Formula, Space group, Case, Functional, Remark, Defect formation energy [eV]
tetragonal ordered Ba0.75Sr0.25Mg, "P4/mmm, tetragonal", "neutral barium-site vacancy (VBa) (14-fold site), 32-atom cell, from the pure elements", r²SCAN+rVV10+SOC, doubtful: it includes the strain energy of another functional's geometry, 1.8